Computed values

compound	symmetry	system	method	volume [Å³ per atom]
TiCoGe	P-62m	-1.2% uniaxial strain along [11-20]	r²SCAN	13
hafnium titanium oxide HfTiO	P3m1, No. 156	-	GGA-PBEsol	14